DFT results

Ca2Cu3Al in P63/mmc by r2SCAN -> nearest-neighbour Cu–Al distance 2.62 Å, nearest-neighbour Ca–Cu distance 3.04 Å
Zr2RhGa8 in P4/mmm by r2SCAN -> nearest-neighbour Rh–Ga distance 2.49 Å, shortest Ga–Ga distance 2.74 Å, nearest-neighbour Zr–Ga distance 2.88 Å